DFT results

According to rVV10, WMoSe$_2$Te$_2$ (P-6m2, no. 187) (remark: doubtful) has a hole mass (harmonic mean over directions) of 1.000 m_e. According to r²SCAN, Na$_2$TaNbO$_6$ (R3, no. 146) ((0001)-plane biaxial strain: +1.5%) (remark: doubtful) has a hole mass (harmonic mean over directions) of 2.836 m_e. According to r²SCAN, hematite (Fe$_2$O$_3$) ((0001)-plane biaxial strain: +3%) (remark: doubtful: the run may have ended in a false, metastable or unconverged electronic or spin state) has a hole mass (harmonic mean over directions) of 2.157 m_e and a largest spin moment on one atom of 4.022 μB. In experiments on unstrained Fe2O3 (α, R-3c), the ordered moment is 4.9 μB (for Fe, 4.2 K). According to r²SCAN, NaTaSO$_2$ (P4/mmm, no. 123) (remark: doubtful) has a hole mass (harmonic mean over directions) of 0.546 m_e. At the WC level, ordered Na$_{0.5}$Li$_{0.5}$S (P6$_3$/mmc, no. 194) ((0001)-plane biaxial strain: -1.5%) shows a hole mass (harmonic mean over directions) of 0.692 m_e, an energy relative to the unstrained cell of 2.103 meV/atom and a mean in-plane stress, positive in tension of -1.172 GPa. At the GGA-PBE level, a two-dimensional crystal of InSbSeTe$_2$ (in-plane ε$_{xx}$ = ε$_{yy}$ = +6%) shows a hole mass (harmonic mean over directions) of 0.669 m_e, an energy relative to the unstrained cell of 46.75 meV/atom and a mean in-plane stress, positive in tension of 3.557 N/m. According to GGA-PBEsol, KTaO3 (Pm-3m) (remark: doubtful) has a hole mass (harmonic mean over directions) of 1.452 m_e. According to GGA-PBE, MgY$_2$Te$_4$ (P-6m2, no. 187) has a hole mass (harmonic mean over directions) of 0.722 m_e. According to GLLB-SC, a two-dimensional crystal of GeS has a hole mass (harmonic mean over directions) of 0.728 m_e. At the r²SCAN level, CsBr (Pm-3m, no. 221) (constrained to the TlBr lattice) shows a hole mass (harmonic mean over directions) of 0.838 m_e, a shear modulus (Hill average) of 21.42 GPa, a Young's modulus (Hill average) of 55.64 GPa, an elastic constant C11 of 63.72 GPa and an elastic constant C12 of 37.37 GPa. Measurements on unstrained CsBr (cubic, Pm-3m) find a shear modulus of 8.8 GPa (polycrystal, 293 K) and a Young's modulus of 23 GPa (293 K, polycrystalline average calculated from single-crystal elastic data). At the GGA-PBEsol level, InAlO$_3$ (R3c, no. 161) ((0001)-plane biaxial strain: +1%) (remark: doubtful) shows a hole mass (harmonic mean over directions) of 3.314 m_e. At the r²SCAN level, SiO$_2$ (C2, no. 5) (remark: doubtful) shows a hole mass (harmonic mean over directions) of 3.735 m_e. According to LDA, YAlO$_3$ (R32, no. 155) (-3% uniaxial deformation along [0001], cell otherwise fixed) (remark: doubtful) has a hole mass (harmonic mean over directions) of 1.700 m_e. According to r2SCAN+D3(BJ), PbSnI$_6$ (R3, no. 146) (uniaxially strained by -0.8% along [11-20]) has a hole mass (harmonic mean over directions) of 1.015 m_e, an energy relative to the unstrained cell of 0.141 meV/atom and a uniaxial stress, positive in tension of -0.121 GPa. At the optB88-vdW level, K$_3$NaW$_2$O$_6$ (P-3, no. 147) shows a hole mass (harmonic mean over directions) of 2.959 m_e. According to GGA-PBE, Sr$_2$HfTiO$_6$ (Amm2, no. 38) ((001)-plane biaxial strain: -1.6%) (remark: doubtful) has a hole mass (harmonic mean over directions) of 1.353 m_e.